DFT results

gas-phase oxidative addition of CH₄ to RhCl(CO)₂ to form RhH(CH₃)Cl(CO)₂
functional: ωB97M-V//ωB97X-D3(BJ)
remark: this method missed its lab check on transition metals' reaction enthalpies
heat of reaction ΔH at 298 K: 47.7 kJ/mol
reaction Gibbs energy ΔrG at 100 °C and 1 bar: 97.2 kJ/mol
reaction Gibbs energy ΔrG at 200 °C and 1 bar: 110.4 kJ/mol
reaction Gibbs energy ΔrG at 300 °C and 1 bar: 123.3 kJ/mol
reaction Gibbs energy ΔrG at 400 °C and 1 bar: 135.9 kJ/mol